Computed values

Chromium impurity atoms dissolved in Ni$_{2}$Al$_{3}$ [P-3m1] (rich limits from the elemental reference phases or the onset of spontaneous vacancy formation, neglecting secondary compound phases) was studied in RPBE on r2SCAN geometries (remark: the same calculation in r2SCAN missed its lab check; this route is in doubt), where its equilibrium E$_{a}$ for Ni-vacancy-assisted diffusion from the ground-state site, Ni-rich equals 5.35 eV, its activation energy for Al-vacancy-mediated diffusion at equilibrium under Ni-rich conditions, referenced to the most stable site equals 2.36 eV, its activation energy for Ni-vacancy-mediated diffusion at equilibrium under Al-rich conditions, referenced to the most stable site equals 2.41 eV and its equilibrium E$_{a}$ for Al-vacancy-assisted diffusion from the ground-state site, Al-rich equals 4.38 eV.